Simulation summary

amorphous In-Ga oxide (In:Ga = 2:1), hydroxyl's H at interstitial H (charge +1) by HSE06 on r2SCAN geometries (remark: such values missed their lab check, which had only other elements; a learned potential made the glass; some sites include a lasting rearrangement of the glass) -> site-averaged ²H quadrupolar coupling magnitude abs(C_Q) over 11 sites with the host O bonded to 3 In 0.211 MHz, site-averaged ²H NMR quadrupolar coupling magnitude C_Q (3 sites whose oxygen is bonded to 1 indium and 1 gallium neighbours) 0.216 MHz, site-averaged ²H NMR quadrupolar coupling magnitude C_Q (7 sites whose oxygen is bonded to 1 indium and 2 gallium neighbours) 0.207 MHz
GaP (F4̄3m), Ga PKA, 4-fold coordinated by P, 144 atoms in the cell, 0 K, knock-on direction ≈3° from [100] and 53° from an outward bond vector, P atom 4.2 Å ahead and 1.8 Å off that line by r2SCAN molecular dynamics -> greatest distance of the primary recoil atom from its original site for an initial kinetic energy of 6.91 eV 2.37 angstrom, greatest distance of the primary recoil atom from its original site for an initial kinetic energy of 8.29 eV 2.79 angstrom, greatest distance of the primary recoil atom from its original site for an initial kinetic energy of 9.95 eV 3.10 angstrom, greatest distance of the primary recoil atom from its original site for an initial kinetic energy of 11.9 eV 3.38 angstrom, greatest distance of the primary recoil atom from its original site for an initial kinetic energy of 14.3 eV 3.64 angstrom, greatest distance of the primary recoil atom from its original site for an initial kinetic energy of 17.2 eV 3.87 angstrom